Simulation summary

Q: What does HSE06 hybrid DFT give for tellurium-site antimony (Sb<sub>Te</sub>) (site 2 of 3) in Cd<sub>3</sub>SeTe<sub>2</sub> [P-4m2, #115] (1-in-8 replacement)?
A: The calculated widest DOS gap near the Fermi level E<sub>F</sub> is 0.883 eV and the calculated HOMO-LUMO energy gap ΔE<sub>HL</sub> is 0.000 eV.

Task: estimate the r2SCAN+SOC result for a neutral titanium vacancy (V<sub>Ti</sub>) (site 3 of 4) in HfZrTi<sub>4</sub>N<sub>6</sub> [P3m1, #156] (48-atom cell, μ<sub>i</sub> = μ<sub>i</sub>(pure element)) (remark: doubtful: it includes the strain energy of another functional's geometry).
Answer: ΔE<sub>f</sub> 3.0 eV

Task: estimate the rVV10 result for a neutral tin antisite on the selenium site (Sn<sub>Se</sub>) (site 5 of 5) in Zr<sub>2</sub>Sn<sub>2</sub>S<sub>3</sub>Se<sub>5</sub> [P3m1, #156] (36-site supercell) (remark: doubtful: the moment doesn't fit the electron count, so bands are partly filled on this k-mesh).
Answer: total spin moment m<sub>s</sub> of the cell 1.25 μ_B and max. atomic spin moment m<sub>s</sub> 0.316 μ_B

Q: What does MACE-MPA-0 (machine-learned potential) give for Ge<sub>5</sub>S<sub>2</sub>SeTe<sub>2</sub> [Cm, #8]?
A: The K<sub>0</sub> is 33 GPa.